First-principles data

•Ga≡N3 defect near the interface of SiO₂ on polar-face GaN, 0.7 Å into the GaN from interface 1, the Ga face, (0001), of GaN against SiO2, total charge 0, reaction: among the atoms of Ga-F + H2O, a step that breaks Ga-F, Ga-O and Ga-O and forms Ga-O, Ga-O and Ga-F
functional: r²SCAN+rVV10 + transition-state theory with a kT/h prefactor
remark: one path at one site in one model; a more direct path may be much lower; not checked against measurements
log10 of the forward rate per second at 125 °C: 10.6
log10 of the forward rate per second at 400 °C: 11.8
log10 of the reverse rate per second at 125 °C: -7.7
log10 of the reverse rate per second at 400 °C: 0.9